{"formula": "ruthenium (101̄0) (clean starting surface, added oxygen coverage 17.4 nm⁻²)", "case": "recoil ejection of O from the surface, kick along the outward normal to the O atom, which has 2 O-Ru bonds to the surface and is outermost, 0.92 nm² cell at 0 K, one trajectory after a recoil of 6.749 eV", "xc": "r²SCAN molecular dynamics", "strongest attractive force pulling the oxygen atom back towards the surface [eV/Å]": 4.48, "height of the O atom above its initial position when the force peaks [Å]": 0.80, "zenith angle of the direction of travel as the ejected O clears the surface [deg]": 53, "in-plane kinetic energy of O on leaving the surface [eV]": 0.36, "Ek(slab) when the O gets clear of the surface [eV]": 0.44, "largest slab-atom displacement at the moment the ejected O comes clear [Å]": 0.39}
{"formula": "Nb", "sg": "Im3̄m, #229", "case": "Mn in an interstitial position (Mnᵢ)", "xc": "r2SCAN meta-GGA", "remark": "not checked against measurements", "solution energy of Mn relative to bulk Mn [eV]": 2.71}
{"formula": "hydroxylated h-La₂O₃(0001) with 10.0 OH nm⁻²", "case": "Al atom (in C4H10Al; bonded to 2 C, and to 2 O of the surface) of the adsorbed product of the step O-H* + AlEt3 → O-AlEt2* + C2H6, coverage 0.83 per nm²", "xc": "PBEsol ΔSCF on r²SCAN+rVV10 geometries", "remark": "its lab check passed, but had no case like this; one of several forms of this termination; the surface is metastable, as it has a lower form; its calibration, in a metal, may not carry over; the product may have lower forms; a little less sure, as it converged slowly", "Al 2p3/2 core-level binding energy (CLBE, from the surface's pre-adsorption vacuum level, aligned to one measured peak) [eV]": 76.15}
{"formula": "CCHCHCHC(ads) → CHCHC(ads) + CHC(ads) on ScSi(010) (Sc/Si termination, cell axes c < a < b)", "xc": "r²SCAN+rVV10//rev-vdW-DF2", "remark": "not checked against measurements", "ΔEr (each adsorbed species calculated separately) [eV]": 0.55}
{"formula": "the first transition state in the aqueous cleavage of the Si-O bond of Si(CH3)2(OH)-OH (a cluster model of a low-k organosilicate) by acid hydrolysis with H3O⁺", "case": "3 further explicit waters, etchant at 1 mol/L, associative path; at this point: Si-O forms and H transfer", "xc": "B3LYP-D4/C-PCM", "Si–O(leaving group) distance [Å]": 1.809, "absolute value of the imaginary frequency [cm⁻¹]": 107, "silicon–oxygen separation along the forming bond [Å]": 2.380, "∠(incoming group···central atom–leaving group) [deg]": 176}
{"formula": "C", "sg": "Fd-3m", "case": "W on C's site, charge +1, spin 1/2, about D2d symmetry, nucleus: W with 12 C at 1.86 to 2.60 Å, part of the defect and with the most spin", "xc": "HSE06 hybrid DFT", "site spin magnetisation (Voronoi-cell integration) [electrons]": 0.697, "l = 0 projected spin population in the atom's PAW sphere [electrons]": 0.073, "d-orbital spin population in the atom's PAW sphere [electrons]": 0.700, "f-orbital spin population in the atom's PAW sphere [electrons]": -0.001}
{"formula": "Al₂O₃/In₀.₅Ga₀.₅As(110) interface with a nearby arsenic vacancy", "case": "7.1 Å into the In0.5Ga0.5As from interface 1, the upper (110) face of In0.5Ga0.5As against Al2O3, at a site bonded to 2 Ga + 2 In", "xc": "HSE06 hybrid DFT", "remark": "one site in one model", "net spin magnetic moment in charge state -3 [μ_B]": 0.00, "d_min(Ga-In) across the vacancy, q = -3 [Å]": 2.67}
{"formula": "HfSi₂", "sg": "Cmcm, #63", "case": "isolated 0.73 nm thick (001) slab, 4 atomic layers, 300 K, current along [100]", "xc": "RPBE on rescaled r²SCAN geometries", "remark": "not checked against measurements", "Sharvin conductance per unit width with EF shifted by -0.2 eV [G₀/nm]": 4.74, "Sharvin conductance per unit width with EF shifted by -0.1 eV [G₀/nm]": 4.01, "Sharvin conductance per unit width with EF shifted by +0.1 eV [G₀/nm]": 3.73, "Sharvin conductance per unit width with EF shifted by +0.2 eV [G₀/nm]": 3.71}
{"formula": "interstitial H in the GeO₂/Ge(001) interface region", "case": "0.3 Å into the amorphous GeO2 from interface 1, bonded to 1 O at charge +1, bonded to 1 Ge at charge -1", "xc": "r2SCAN meta-GGA", "remark": "one site in one model; includes a wider rearrangement of the stack; the same calculation in HSE06 missed its lab check", "thermodynamic charge-state transition energy (+1/-1) from the top of the germanium valence band [eV]": 0.26}
{"formula": "amorphous In-Zn mixed oxide with a molar In-to-Zn ratio of 1:5", "case": "Zn atom (bonded to 3 O and 1 H; to 4 O without the defect; 1.89 Å from the defect) at an O vacancy holding two H (charge +2; as one H on metal and a hydroxyl; the missing O was bonded to 4 Zn; nearest metals Zn at 1.7 Å, Zn at 2.0 Å, Zn at 2.2 Å, Zn at 2.6 Å and In at 3.1 Å)", "xc": "LAK on r²SCAN geometries", "remark": "such values missed their lab check; a learned potential made the glass; includes a lasting rearrangement of the glass", "⁶⁷Zn quadrupole coupling C_Q (eQV_zz/h) [MHz]": 27.6}
{"formula": "AsGa", "case": "Si–Ga defect pair (Si_As–Ga_As), charge -1, Cs symmetry, local vibrational mode: the 3rd highest of 3", "xc": "PBEsol at r²SCAN's lattice", "remark": "the structure may be metastable in r2SCAN", "vibrational wavenumber in the harmonic approximation using a cell with 64 sites and a single k point [cm⁻¹]": 302}
{"formula": "amorphous In-Ga oxide (In:Ga = 1:2)", "case": "Ga atom (bonded to 4 O at 1.79 to 1.93 Å), defect-free, quenched sample 6", "xc": "HSE06 on r²SCAN geometries", "remark": "such values missed their lab check; a learned potential made the glass", "NQCC C_Q for Ga-71 [MHz]": 25.3}
{"formula": "fluorinated bixbyite In₂O₃(111) (F: 10.1 nm⁻²)", "case": "etch step *InF3 + *O + HF(g) + H2O(g) → *InF3-F + *O-H + H2O(g) (HF splitting its H-F bond over InF3 and O, with H2O as the proton's relay), at a site with one In that starts bonded to O at 2.09, O at 2.17, O at 2.29, F at 2.11, F at 2.16 and F at 2.24 Å, 1.78 nm² cell", "xc": "r²SCAN+rVV10", "remark": "one edge is a state of the slab's back; the surface has many forms, and lower ones may exist", "slab valence band maximum (VBM) including surface states, relative to vacuum, before reaction [eV]": -7.67, "E_LUMO (slab, before reaction, vs. vacuum) [eV]": -6.16}
{"formula": "α-quartz SiO₂(0001) slab carrying 9.7 geminal silanols per nm², onto which 2.8 HCl per nm² were placed", "case": "one impact of a neutral 25 eV Ar atom, incident along the normal, aimed at a point 0.1 Å from the highest Si atom, on a line that passes 1.83 Å from H 1.2 Å above the top and 1.46 Å from H 0.7 Å above the top, slab at 0 K, at the moment of the greatest force on the projectile", "xc": "PBEsol on r²SCAN geometries", "remark": "not checked against measurements; one trajectory, not a mean", "E_pot − E_pot(slab at rest, projectile at ∞) [eV]": 8.63}
{"formula": "BeCu", "sg": "Pm3̄m, #221", "case": "in shear on (110) along [001], other stresses relaxed", "xc": "r2SCAN meta-GGA", "remark": "past the first instability in r2SCAN", "stored elastic energy under 14% shear deformation [meV per atom]": 73.7, "stored elastic energy under 17.5% shear deformation [meV per atom]": 108.9, "stored elastic energy under 21% shear deformation [meV per atom]": 147.7, "stored elastic energy under 24.5% shear deformation [meV per atom]": 187.4, "stored elastic energy under 28% shear deformation [meV per atom]": 226.3}
{"formula": "zinc oxide", "case": "Tc-on-Zn substitution, ground-state configuration in each charge state", "xc": "DD-r²SCAN", "remark": "not checked against measurements", "defect relaxation volume in charge state +1 at EF = E_VBM [Å^3]": 10.0, "trace of the relaxation volume tensor for q = +1, EF at the CBM [Å^3]": 12.4, "biaxial strain coefficient of the formation energy ((001) plane, tensile strain positive) in charge state +1, Fermi energy at the valence-band maximum [meV/%]": -216, "strain sensitivity of the defect formation energy under [100] uniaxial tensile stress, signed minimum over orientations (q = +1, Fermi level at VBM) [meV/%]": -84, "maximum strain derivative of the defect formation energy over orientations, uniaxial tension along [100], charge state +1, Fermi level at the VBM [meV/%]": -47}
{"formula": "amorphous Ga-Zn mixed oxide with a molar Ga-to-Zn ratio of 5:1", "case": "Ga atom (bonded to 4 O; 3.45 Å from the defect) at an O vacancy holding two H (charge +2; as one H on metal and a hydroxyl; the missing O was bonded to 3 Ga; nearest metals Ga at 1.8 Å, Ga at 1.8 Å, Ga at 2.5 Å, Ga at 3.3 Å and Ga at 3.4 Å)", "xc": "HSE06 on r²SCAN geometries", "remark": "such values missed their lab check; a learned potential made the glass", "NQCC C_Q for Ga-71 [MHz]": -12.9}
{"formula": "HfSiO₄ in the amorphous state", "case": "reaction Si-O + HCl → Si-Cl + H-O of one molecule with one Si-O bond, mean over 2 typical bonds", "xc": "r²SCAN on r²SCAN+rVV10 geometries", "remark": "barely checked against measurements; a learned potential made the glass; probably about 0.2 eV too low, to judge by coupled cluster on molecules; the search is unsure in glasses with a metal; many such bonds gave no path; the molecule may have easier ways to react; at some sites the attacked bond doesn't fully break", "transition state energy ETS (referenced to the free gas and pristine glass) [eV]": 2.58}
{"formula": "2 Be_Ca in 16-formula-unit wurtzite CaO", "case": "one quasi-random cell, stress-free", "xc": "DFT (PBEsol)", "remark": "not checked against measurements; the wurtzite cell's phonons weren't tested", "total energy referenced to the rock-salt polymorph [meV per formula unit]": 133.1}
{"formula": "h-BN", "sg": "P63/mmc", "case": "C on B's site next to interstitial H, at the measured lattice, charge +1, spin 1/2, about C3v symmetry, nucleus: N with 1 C at 1.43 Å and 2 B at 1.47 Å, 2.03 Å from the atom with the most spin, mean of 3 alike", "xc": "HSE06 hybrid DFT", "remark": "this charge is never the stable one", "local p-channel spin population (PAW-sphere projection) [electrons]": 0.111}
{"formula": "amorphous Ga-Zn mixed oxide with a molar Ga-to-Zn ratio of 1:2", "case": "O atom (bonded to 1 Ga and 2 Zn; 3.07 Å from the defect) at interstitial H (charge -1; as a hydroxyl; nearest metals Zn at 2.2 Å, Zn at 2.4 Å, Zn at 2.4 Å, Zn at 2.4 Å and Zn at 2.7 Å)", "xc": "r2SCAN meta-GGA", "remark": "such values missed their lab check; a learned potential made the glass; metals trap two of the electrons, and in HSE06 such forms are almost never as stable as charge +1; includes a lasting rearrangement of the glass", "¹⁷O NMR quadrupolar coupling parameter C_Q [MHz]": 4.26, "η (EFG)": 0.53}
{"formula": "t-phase HfO₂ (space group P42/nmc) with 6.25 cation% Sc and 6.25 cation% P", "case": "stress-free, one quasi-random Hf28Sc2P2O64 cell", "xc": "r²SCAN+rVV10", "remark": "not checked against measurements; the tetragonal cell is distorted, and is tetragonal only on average", "smallest of the three pseudocubic lattice parameters [Å]": 5.043, "intermediate axis length of the pseudocubic unit cell [Å]": 5.067, "longest pseudocubic lattice constant [Å]": 5.165}
{"formula": "amorphous In-Ga-Zn oxide (In:Ga:Zn = 2:1:1)", "case": "O atom (neighbours In at 2.04 Å (which has 6 O), Zn at 2.09 Å (5 O), In at 2.23 Å (6 O), In at 2.26 Å (7 O)), defect-free, quenched sample 8, 1 eV broadening, energy scale calibrated to ZnO's measured peak", "xc": "r²SCAN with half a core hole", "remark": "not checked against measurements; a learned potential made the glass", "O K-edge XANES peak height (absolute cross section, peak 1 of 5) [Mb]": 1.01, "oxygen K-edge photoabsorption cross section at peak 2 of 5 [Mb]": 0.83, "σ_peak (O K-edge XAS, peak 3 of 5) [Mb]": 0.78, "O K-edge XAS peak cross-section (peak 4 of 5) [Mb]": 0.90, "O K-edge XAS peak cross-section (peak 5 of 5) [Mb]": 0.43}
{"formula": "Si", "case": "Pt–Al defect pair (Pt_Si–Al_Si), net spin 0 μB at charge +1 and 1 μB at charge 0", "xc": "HISS", "remark": "this method missed its lab check", "(+/0) charge transition level above the VBM [eV]": 0.42, "donor ionization energy (+/0) [eV]": 1.00}
{"formula": "pristine AlN (101̄0) facet", "case": "O atom (in C12H10Co2O6; bonded to C; 4.1 Å above the adsorbate-free surface's top heavy atom) of reacted dicobalt hexacarbonyl tert-butylacetylene (rearranged), coverage 0.59 per nm²", "xc": "r²SCAN ΔSCF on r²SCAN+rVV10 geometries", "remark": "not checked against measurements; other products may be lower; less sure, as electrons probably drifted into a level that the hole pulls down", "core-level O 1s binding-energy shift (relative to O bonded to C in gaseous CCTBA) [eV]": -0.62, "final-state (screening) part of the O 1s shift (relative to O bonded to C in gaseous CCTBA) [eV]": -1.00}
{"formula": "Si₂Cl₆ adsorption complex on clean Al(111)", "case": "coverage 0.91 per nm², reacted: split into Si2Cl5 (on Al) and Cl (on Al), 1 Si-Cl bond opened", "xc": "vdW-DF2", "remark": "the same calculation in r2SCAN+rVV10 missed its lab check; the product may have another structure in this method; other products may be lower", "reactive adsorption energy E_ads vs. gas-phase adsorbate (more negative = stronger binding) [eV]": -1.43}
{"formula": "reaction Al(N(CH3)2)2* → Al(N(CH3)2)* + N(CH3)2* on Al/Cu-terminated θ-CuAl2(101)", "xc": "harmonic transition-state theory on rev-vdW-DF2", "remark": "this method missed its lab check on barriers; the surface itself rearranges", "log10 of the forward rate constant in s⁻¹ at 200 °C": 9.3, "log10 of the forward rate constant in s⁻¹ at 300 °C": 10.0, "log10 of the forward rate constant in s⁻¹ at 400 °C": 10.5, "log10 kb (s⁻¹ per site, unit coverages) at 300 °C": 8.7}
{"formula": "gaseous Cu(acac)(NMe3)", "case": "name: (acetylacetonato)(trimethylamine)copper", "xc": "B2GP-PLYP-D3(BJ)//ωB97X-D3(BJ)", "remark": "not checked against measurements; the double hybrid and the other functionals disagree", "IP_vert [eV]": 7.49, "adiabatic ionization energy (AIE) [eV]": 6.97}
{"formula": "diffusion of the Rh vacancy along the Σ3 (111)[1-10] symmetric tilt grain boundary in CsCl-type RhAl", "xc": "RPBE", "remark": "not checked against measurements", "segregation energy relative to the same defect in bulk RhAl (negative = favourable) [eV]": -0.05}
{"formula": "InGaZnO₄ (amorphous, quench rate = 3 K/ps)", "case": "In atom (bonded to 5 O; 3.04 Å from the defect) at interstitial H (charge +1; as a hydroxyl; nearest metals Ga at 2.3 Å, Ga at 2.6 Å, In at 2.8 Å, Zn at 2.9 Å and In at 3.0 Å)", "xc": "HSE06 on r²SCAN geometries", "remark": "such values missed their lab check, which had only other elements; a learned potential made the glass; includes a lasting rearrangement of the glass", "C_Q (e²qQ/h) of ¹¹⁵In [MHz]": 152}
{"formula": "the aqueous equilibrium [Pt(C2H3O2)(H2O)3]⁺ + C2H3O2⁻ ⇌ [Pt(C2H3O2)2(H2O)2] + H2O", "case": "ligand, in any protonation state: acetate", "xc": "r²SCAN-D4/SMD//B3LYP-D4 with 12 explicit outer waters", "remark": "the same calculation in ωB97M-V/SMD missed its lab check; the method's mean absolute error on like measurements is 2.9 log units", "common logarithm of the equilibrium binding constant at 25 °C": 3.0}
{"formula": "gas-phase adduct of WBr₃F₂ with HF preceding protonolysis to WBr₂F₃ and HBr", "case": "doublet", "xc": "ωB97M-V//ωB97X-D3(BJ)", "remark": "not checked against measurements; strong spin-orbit coupling is left out", "enthalpy at 298 K with respect to the infinitely separated reactants [kJ mol⁻¹]": -49.5}